Computed values

With rev-vdW-DF2//r²SCAN+rVV10, we obtain for the reaction C8H11O3Si* + H* → C8H12O3Si at a full inhibitor layer of trimethoxy(phenyl)silane (bound by SiPh(OMe)3 + H* → SiC8H11O2* + CH4O; 2.5 per nm²) on amorphous HfO₂ surface with an OH density of 6.7 nm⁻² (1.19 nm² cell) (remark: r2SCAN+rVV10 missed its lab check on layers' densities and losses; an unconfirmed saddle; one patch of a glass that a learned potential made) an activation barrier of 1.10 eV.
With optB88-vdW//r²SCAN+rVV10, we obtain for the reaction Ru(dmbd)(CO)3 → Ru(dmbd)(CO)2* + CO (Ru(dmbd)(CO)3 = tricarbonyl(2,3-dimethylbutadiene)ruthenium) on H/4H-SiC(0001) (one H on every first-layer Si) (0.98 nm² cell) (remark: r2SCAN+rVV10 missed its lab check on barriers; on the hexagonally stacked one of this polytype's two terraces) an activation barrier (from the adsorbed state) of 1.62 eV and a transition-state energy (relative to the separated reactants) of 1.01 eV.
Calculations on the reaction C3H9Si* + H2O → C3H10OSi + H* at a full inhibitor layer of (dimethylamino)trimethylsilane (bound by SiMe3(NMe2) + H* → SiC3H9* + C2H7N; 2.8 per nm²) on wurtzite CoO(0001) with 5.7 bridging OH per nm² (a model of native cobalt oxide) (1.40 nm² cell) with r²SCAN+rVV10 (remark: this method missed its lab check on layers' densities and losses; a higher saddle may lie on the way; a lower path may exist; includes a rearrangement of the surface; the saddle covers only part of the step) yield an activation barrier (from the adsorbed state) of 1.38 eV.
Calculations on the reaction Mn(EtCp)2 → C14H17Mn* + H* (by C-H scission; Mn(EtCp)2 = bis(ethylcyclopentadienyl)manganese) on clean ruthenium (0001) surface (1.01 nm² cell) with r²SCAN+rVV10 (remark: this method missed its lab check on barriers; crowded by its periodic images; the adsorbed molecule has a nearly broken bond) yield an activation barrier (from the adsorbed state) of 0.26 eV.
Calculations on the reaction Ru(chd)(CO)2* + H2 → RuH(CO)2(chd·H)* (and then RuC8H10O2 leaves to the gas) on TiN(111), with a full layer of O in the places of the next N, and H on one O in three, carrying the product of Ru(chd)(CO)3 → Ru(chd)(CO)2* + CO (0.93 nm² cell) with rev-vdW-DF2//r²SCAN+rVV10 (remark: not checked against measurements; a higher saddle may lie on the way; an unconfirmed saddle) yield an activation barrier (from the adsorbed state) of 0.52 eV and a transition-state energy (relative to the separated reactants) of 0.40 eV.
Calculations on the reaction Ru(chd)(CO)2* + H2 → Ru(chd)(CO)(H2)* + CO on a-Al₂O₃ (7.2 OH nm⁻²) bearing Ru(chd)(CO)₂* from Ru(chd)(CO)₃ → Ru(chd)(CO)₂* + CO (1.11 nm² cell) with ωB97M-V//r²SCAN+rVV10 (remark: not checked against measurements; one patch of a glass that a learned potential made; the ligand could probably leave far faster unaided; the slab has a lower form) yield an activation barrier (from the adsorbed state) of 1.64 eV and a transition-state energy (relative to the separated reactants) of 1.51 eV.
With optB88-vdW//r²SCAN+rVV10, we obtain for the reaction O-H* + Ru(chd)(CO)3 → O-Ru(CO)3(chd·H)* (Ru(chd)(CO)3 = tricarbonyl(1,3-cyclohexadiene)ruthenium) on amorphous WO₃ with 4.1 OH/nm² (model of the native oxide on W) (1.46 nm² cell) (remark: r2SCAN+rVV10 missed its lab check on barriers; a higher saddle may lie on the way; one patch of a glass that a learned potential made) an activation barrier (from the adsorbed state) of 0.72 eV and a transition-state energy (relative to the separated reactants) of -0.18 eV.
Calculations on the reaction C7H5O2* → C7H5O* + O* at a full inhibitor layer of benzoic acid (bound by PhCOOH → C7H5O2* + ½ H2; 5.4 per nm²) on clean copper (111) surface (1.48 nm² cell) with r²SCAN+rVV10 (remark: this method missed its lab check on layers' densities and losses; other bonds change too) yield an activation barrier of 2.35 eV.
With RPBE//r²SCAN+rVV10, we obtain for the reaction MoO2(acac)2 → C10H13MoO6* + H* (by C-H scission; MoO2(acac)2 = bis(acetylacetonato)dioxomolybdenum) on clean platinum (111) surface (1.67 nm² cell) (remark: r2SCAN+rVV10 missed its lab check on barriers; its electronic state is in doubt) an activation barrier (from the adsorbed state) of 0.08 eV and a transition-state energy (relative to the separated reactants) of 2.00 eV.
Calculations on the reaction MoO2Cl2 → MoOCl2* + O* on Mo(110) with a (2×1) array of threefold-coordinated O adatoms at a coverage of 0.5 ML (1.12 nm² cell) with optB88-vdW//r²SCAN+rVV10 (remark: r2SCAN+rVV10 missed its lab check on barriers; a bond of the adsorbed molecule is much longer than in the gas; a higher saddle may lie on the way) yield an activation barrier (from the adsorbed state) of 0.31 eV.
With optB88-vdW//r²SCAN+rVV10, we obtain for the reaction Si3H8 → SiH(SiH3)2* + H* on bare Ge(100) in the p(2×2) buckled-dimer reconstruction (1.28 nm² cell) (remark: r2SCAN+rVV10 missed its lab check on barriers; a lower path may exist) an activation barrier (from the adsorbed state) of 0.56 eV and a transition-state energy (relative to the separated reactants) of -0.12 eV.
With optB88-vdW//r²SCAN+rVV10, we obtain for the reaction C8H20NSi* → CH2* + C7H18NSi* at a full inhibitor layer of (tert-butyl)(dimethylamino)dimethylsilane (bound by SiMe2(tBu)(NMe2) → SiC8H20N* + ½ H2; 2.0 per nm²) on clean tungsten (110) surface (1.48 nm² cell) (remark: r2SCAN+rVV10 missed its lab check on layers' densities and losses) an activation barrier of 0.61 eV.
With RPBE//r²SCAN+rVV10, we obtain for the reaction C4H12NSi* → CH3* + C3H9NSi* at a full inhibitor layer of bis(dimethylamino)dimethylsilane (bound by SiMe2(NMe2)2 → SiC4H12N* + C2H6N*; 1.3 per nm²) on bare cubic-phase TaN(100) with a distortion (1.54 nm² cell) (remark: r2SCAN+rVV10 missed its lab check on layers' densities and losses; a structure isn't fully relaxed; its electronic state is in doubt; the ideal slab's distortion is peculiar to this cell) an activation barrier of 1.67 eV.
With optB88-vdW//r²SCAN+rVV10, we obtain for the reaction C6H6N* + H2 → aniline + H* at a full inhibitor layer of aniline (bound by aniline + OH* → C6H6N* + H2O; 3.8 per nm²) on disordered RuO2 layer on Ru(0001), with 3.8 OH per nm² (a model of ruthenium's native oxide) (1.57 nm² cell) (remark: r2SCAN+rVV10 missed its lab check on layers' densities and losses; its electronic state is in doubt; one patch of a glass that a learned potential made) an activation barrier (from the adsorbed state) of 0.59 eV, a transition-state energy (relative to the separated reactants) of 0.51 eV, a reaction energy (from the separated reactants to the adsorbed products) of -1.12 eV, a reaction energy (from the separated reactants to the separated products) of 0.92 eV and a desorption energy of the gaseous product of 2.04 eV.
With r²SCAN+rVV10, we obtain for the reaction N-H* + Cu(hfac)2 → N-Cu(hfac)* + Hhfac (Cu(hfac)2 = bis(hexafluoroacetylacetonato)copper) on non-crystalline Si₃N₄ with 4.3 surface NH₂ and 4.3 surface NH per square nanometer (2.33 nm² cell) (remark: this method missed its lab check on barriers; a lower, reacted state exists; an unconfirmed saddle; its edge-sharing tetrahedra may be unusually reactive; one patch of a glass that a learned potential made; the saddle may be that of another motion; the slab has a lower form) an activation barrier (from the adsorbed state) of 1.40 eV.
With rev-vdW-DF2//r²SCAN+rVV10, we obtain for the reaction Si-H* + RuCp2 → Si-Ru(C5H5)* + CpH (RuCp2 = bis(cyclopentadienyl)ruthenium) on silicon (100)-(2×1) surface in which every dimer carries one NH₂ group and one hydrogen atom (NH₂ always on the same side of the row) (1.18 nm² cell) (remark: r2SCAN+rVV10 missed its lab check on barriers) an activation barrier (from the adsorbed state) of 2.18 eV and a transition-state energy (relative to the separated reactants) of 1.56 eV.
With optB88-vdW//r²SCAN+rVV10, we obtain for the reaction Cl* + Hf(MeCp)2Me(OMe) → OMe* + Hf(MeCp)2MeCl (Hf(MeCp)2Me(OMe) = methoxo(methyl)bis(methylcyclopentadienyl)hafnium) on α-cristobalite SiO₂(101) at a coverage of 4.9 Cl nm⁻² (1.63 nm² cell) (remark: r2SCAN+rVV10 missed its lab check on barriers; a higher saddle may lie on the way; an unconfirmed saddle) an activation barrier (from the adsorbed state) of 0.87 eV and a transition-state energy (relative to the separated reactants) of 0.00 eV.
With r²SCAN+rVV10, we obtain for the reaction Mo(PhEt)2 → C16H19Mo* + H* (by C-H scission; Mo(PhEt)2 = bis(ethylbenzene)molybdenum) on clean C54-TiSi₂(001) (1.57 nm² cell) (remark: this method missed its lab check on barriers; a higher saddle may lie on the way; crowded by its periodic images; the adsorbed molecule has a nearly broken bond; the slab has a lower form) an activation barrier (from the adsorbed state) of 0.42 eV.
Calculations on the reaction Mo(NtBu)2(NMe2)2 → C12H29MoN4* + H* (by C-H scission; Mo(NtBu)2(NMe2)2 = bis(tert-butylimido)bis(dimethylamido)molybdenum) on clean cobalt (0001) surface (1.47 nm² cell) with rev-vdW-DF2//r²SCAN+rVV10 (remark: r2SCAN+rVV10 missed its lab check on barriers) yield an activation barrier (from the adsorbed state) of 0.55 eV and a transition-state energy (relative to the separated reactants) of -1.64 eV.
Calculations on the reaction Mo(NtBu)2(NMe2)* + H2 → MoH(NtBu)2* + HNMe2 on Cu2O(100) with 5.6 bridging OH per nm² (a model of copper's native oxide), carrying the product of O-H* + Mo(NtBu)2(NMe2)2 → O-Mo(NtBu)2(NMe2)* + HNMe2 (1.43 nm² cell) with optB88-vdW//r²SCAN+rVV10 (remark: not checked against measurements; a higher saddle may lie on the way; an approximate top, which may be no true saddle) yield an activation barrier (from the adsorbed state) of 0.98 eV and a transition-state energy (relative to the separated reactants) of 0.86 eV.
Calculations on the reaction Ru(tmm)(CO)3 → Ru(tmm)(CO)2* + CO (Ru(tmm)(CO)3 = tricarbonyl(trimethylenemethane)ruthenium) on hexagonal La₂O₃(0001) surface with a hydroxyl density of 10.0 OH/nm² (1.20 nm² cell) with optB88-vdW//r²SCAN+rVV10 (remark: r2SCAN+rVV10 missed its lab check on barriers; a lower path may exist; includes a rearrangement of the surface; other bonds change too; the slab has a lower form; the surface has many forms, and lower ones may exist) yield an activation barrier (from the adsorbed state) of 1.45 eV.
With rev-vdW-DF2//r²SCAN+rVV10, we obtain for the reaction O-H* + RuCp2 → O-Ru(C5H5)* + CpH (RuCp2 = bis(cyclopentadienyl)ruthenium) on amorphous InGaZnO₄ surface with an OH density of 6.9 nm⁻² (1.16 nm² cell) (remark: r2SCAN+rVV10 missed its lab check on barriers; one patch of a glass that a learned potential made; the slab has a lower form) an activation barrier (from the adsorbed state) of 1.84 eV and a transition-state energy (relative to the separated reactants) of 0.99 eV.
With optB88-vdW//r²SCAN+rVV10, we obtain for the reaction C4H9S* → C4H9* + S* at a full inhibitor layer of butanethiol (bound by BuSH → C4H9S* + ½ H2; 6.5 per nm²) on bare NiAl(110) slab (0.92 nm² cell) (remark: r2SCAN+rVV10 missed its lab check on layers' densities and losses) an activation barrier of 0.95 eV.
With ωB97M-V//r²SCAN+rVV10, we obtain for the reaction MoH2(C5H5)* + H2 → MoH3* + CpH on hydroxylated monoclinic ZrO2(-111), with 4.5 bridging OH per nm², carrying the product of O-H* + MoCp2H2 → O-MoH2(C5H5)* + CpH (1.33 nm² cell) (remark: not checked against measurements; the saddle covers only part of the step) an activation barrier (from the adsorbed state) of 0.81 eV, a transition-state energy (relative to the separated reactants) of 0.62 eV and a largest barrier from a minimum on the path itself of 0.77 eV.